Simulation summary

Ca2Pt3AuGa4 (P-4m2) by r2SCAN → Ga 4p orbital occupancy per atom 2.4, occupied Ga 4p band center relative to the Fermi level -3.48 eV